DFT results

Task: estimate the DFT-r2SCAN result for Sc₂Ti₃N₄ [P3̄m1] (in the unit cell of Sc₂Zr₃N₄).
Answer: reflectance (589 nm) 32.89 %, index of refraction at 589 nm 2.460, imaginary refractive index (589 nm) 1.640, index of refraction at 193 nm 2.193 and imaginary refractive index (193 nm) 1.857

Task: estimate the r2SCAN+SOC result for Pd₆AuPt [P4/mmm].
Answer: computed bandgap 0.00 eV

Task: estimate the DFT-PBEsol result for HgMg₄Se₂Te₃ [R3m].
Answer: heat of formation -0.80 eV per atom

Task: estimate the HSE06+BSE result for ScZrNO₂ [I2₁2₁2₁] (under 8 GPa pressure).
Answer: n_BSE(589 nm) 2.503